When Rb2Na4P6O18·6H2O (P-1) is calculated with r2SCAN meta-GGA, the effective mass of holes at 4° to the a-axis is 17 m₀ and the effective mass of holes at 5° to the ac-plane normal is 44 m₀.
When Ag1 Al1 Au1 Pd1 (P4mm) is calculated with r2SCAN meta-GGA, the bulk modulus K is 137 GPa.
We ran HSE06 hybrid DFT on O6 Pb1 Ra1 Ti1 Zr1 (P4mm) and found that its theoretical electronic band gap is 3.06 eV.
When Mn1 Ni1 Pt1 Rh1 (Pmmm) is calculated with r2SCAN meta-GGA, the shortest Mn–Rh bond length is 2.63 Å and the shortest Ni–Pt bond length is 2.63 Å.